Simulation summary

3C-SiC (F4̄3m, cubic), magnesium replacing silicon (MgSi), total magnetic moment 2 μB for q = 0 and 1 μB for q = -1 by HSE06 + one-dimensional multiphonon theory (remark: from an extrapolated curve; other routes probably dominate; such values missed their lab check badly, and real capture can be far faster) → direct multiphonon capture cross-section at 150 K (hole capture at charge -1) 9.4e-15 cm², direct multiphonon capture cross-section at 450 K (hole capture at charge -1) 5.1e-15 cm², direct multiphonon capture coefficient at 300 K (hole capture at charge -1) 5e-08 cm³/s, activation energy of the capture cross-section near 300 K (hole capture at charge -1) -0.01 eV